Calculated properties

We ran DFT-r2SCAN on CuInSi₂O₆ [R3, no. 146] ((0001) in-plane biaxial strain of +0.5%) (remark: doubtful) and found that its hole eff. mass (directional harmonic avg.) is 4.371 mₑ.